Calculations on an O atom (bonded to C, and to Hf of the surface) of intact adsorbed butanal on hydroxylated monoclinic HfO2(-111), with 2.3 terminal OH and 2.3 bridging OH per nm² (coverage 0.76 per nm²) with HSE06 ΔSCF on r²SCAN+rVV10 geometries (remark: not checked against measurements; a bond of the surface opens) yield a core-level O 1s binding-energy shift (relative to O bonded to C in gaseous butanal) of -2.60 eV. Calculations on an O atom (of a hydroxyl; neighbours Ga at 1.96 Å (which has 3 O), Ga at 2.17 Å (5 O), In at 2.22 Å (5 O); H at 1.002 Å; 1.0 Å from the defect) at an O vacancy holding two H (charge +2; as one H on metal and a hydroxyl; the missing O was bonded to 1 Ga and 2 Zn; nearest metals Ga at 1.8 Å, Zn at 2.5 Å, Zn at 2.8 Å, In at 3.1 Å and Ga at 3.7 Å) in amorphous InGaZnO4 of low density (4.75 g/cm³) with HSE06 ΔSCF on r²SCAN geometries (remark: a learned potential made the glass; without the cell's charged background, about 0.2 eV higher per unit of positive charge) yield a ΔBE(O 1s) relative to the O mean in the defect-free film of 2.15 eV. Calculations on an O atom (of a hydroxyl; neighbours In at 2.11 Å (which has 5 O), In at 2.12 Å (6 O); H at 0.989 Å; 0.99 Å from the defect) at interstitial H (charge -1; as a hydroxyl; nearest metals Ga at 2.6 Å, In at 2.6 Å, In at 2.6 Å, In at 2.7 Å and In at 3.2 Å) in amorphous In-Ga oxide (In:Ga = 1:1) with LAK ΔSCF on r²SCAN geometries (remark: a learned potential made the glass; it may ionize in a larger cell; metals trap two of the electrons, and in HSE06 such forms are almost never as stable as charge +1; without the cell's charged background, about 0.2 eV higher per unit of positive charge) yield a ΔBE(O 1s) relative to the O mean in the defect-free film of 0.48 eV. With r²SCAN ΔSCF, we obtain for an In monovacancy (VIn) in bixbyite In2O3 [#206] (charge -3, on the In site with 6 O at 2.18 Å, atom: O with 3 In at 2.04 to 2.13 Å, 2.5 Å from the defect) (remark: such values missed their lab check) an O 1s binding energy shift with respect to the pristine bulk of -1.77 eV, an O 1s BE shift due to initial-state effects, relative to the perfect lattice of -1.87 eV and a final-state contribution to the O 1s core-level shift relative to the perfect crystal of 0.10 eV. With PBEsol ΔSCF on r²SCAN+rVV10 geometries, we obtain for an O atom (in CO; bonded to C) of reacted COS (split into CO (on Ir) and S (on Ir)) on clean Ir(111) (surface coverage 0.98 nm⁻²) (remark: not checked against measurements; other products may be lower) an O 1s BE shift (after adding the work function of the surface without adsorbates, reference: O attached to C in COS vapor) of -2.61 eV. With HSE06 ΔSCF on r²SCAN geometries, we obtain for an O atom (neighbours Zn at 1.90 Å (which has 4 O), Zn at 1.91 Å (4 O), Zn at 1.93 Å (3 O); 3.62 Å from the defect) at an O vacancy holding one H (charge -1; as H on metal; the missing O was bonded to 1 In and 3 Zn; nearest metals In at 1.9 Å, Zn at 1.9 Å, Zn at 2.3 Å, Zn at 2.4 Å and Zn at 3.6 Å) in amorphous In-Zn-O with In:Zn = 1:2 (remark: not checked against measurements; a learned potential made the glass; it may ionize in a larger cell; metals trap two of the electrons, and in HSE06 such forms are almost never as stable as charge +1; without the cell's charged background, about 0.2 eV higher per unit of positive charge) a ΔBE(O 1s) relative to the O mean in the defect-free film of -1.13 eV. Calculations on an O atom (neighbours Ga at 1.86 Å (which has 4 O), Ga at 1.88 Å (4 O), Zn at 1.95 Å (4 O); 2.39 Å from the defect) at an O vacancy (charge 0; the missing O was bonded to 2 In, 1 Ga and 1 Zn; nearest metals In at 1.8 Å, In at 1.9 Å, Ga at 2.2 Å, Zn at 2.5 Å and Ga at 3.6 Å) in amorphous In-Ga-Zn oxide (In:Ga:Zn = 1:3:2) with LAK ΔSCF on r²SCAN geometries (remark: not checked against measurements; a learned potential made the glass) yield a ΔBE(O 1s) relative to the O mean in the defect-free film of 0.36 eV. Calculations on an O atom (in C13H17HfO4; bonded to C and O; one of 2 alike) of the adsorbed product of the step O-Hf(MeCp)2(OMe)* + O3 → O-Hf(MeCp)(OMe)(MeCpO3)* (earlier: Hf(MeCp)2Me(OMe) binds at O-H and loses Me as CH4) on α-cristobalite SiO2 (101) with silanol number αOH = 4.9 nm⁻² (single silanols) (surface coverage 0.61 nm⁻²) with PBEsol ΔSCF on r²SCAN+rVV10 geometries (remark: not checked against measurements; the product may have lower forms; less sure, as electrons probably drifted into a level that the hole pulls down) yield a ΔEB(O 1s) relative to O-bound O in O3 gas of -2.77 eV. With HSE06 ΔSCF on r²SCAN geometries, we obtain for an O atom (neighbours Ga at 1.97 Å (which has 5 O), In at 2.15 Å (5 O), Ga at 2.15 Å (6 O), In at 2.28 Å (6 O)) in amorphous In-Ga oxide (In:Ga = 1:2) (defect-free, quenched sample 1) (remark: not checked against measurements; a learned potential made the glass) a ΔBE(O 1s) relative to the O mean in the defect-free film of -0.07 eV. Calculations on an O atom (bonded to 3 Al at 1.76 to 1.87 Å; 1.2 Å into the amorphous Al2O3 from the interface) in a stack of amorphous Al2O3 on monolayer WSe2 with HSE06 ΔSCF on HSE06+D3(BJ) geometries (remark: atoms' shifts narrowly missed their lab check; one small model of the interface) yield an O 1s BE shift (reference: mean peak position inside the amorphous Al2O3 film) of 0.09 eV. Calculations on an O atom (bonded to 4 Al at 1.77 to 2.11 Å; 4.1 Å from the defect's centre; 4.5 Å into the amorphous Al2O3 from the interface) at an O vacancy (charge +2; 0.4 Å into the amorphous Al2O3 from the interface) in a stack of amorphous Al2O3 on amorphous InGaZnO4 with PBEsol ΔSCF on HSE06 geometries (remark: atoms' shifts narrowly missed their lab check; one small model of the interface; includes a wider rearrangement of the stack; atoms move off their sites) yield an EB(O 1s, with defect) − EB(O 1s, same atom without defect) of 1.43 eV, an initial-state contribution to the O 1s core-level shift relative to the same atom without the defect of 1.42 eV and a screening part of the defect-induced O 1s core-level shift (same atom, with vs. without the defect) of 0.01 eV. Calculations on an O atom (neighbours Ga at 1.89 Å (which has 4 O), Zn at 2.08 Å (4 O), In at 2.14 Å (6 O), In at 2.40 Å (6 O)) in a-In–Ga–Zn–O with cation ratio In:Ga:Zn = 4:1:1 (quenched sample no. 3, free of defects) with LAK ΔSCF on r²SCAN geometries (remark: not checked against measurements; a learned potential made the glass) yield a ΔBE(O 1s) relative to the O mean in the defect-free film of 0.89 eV.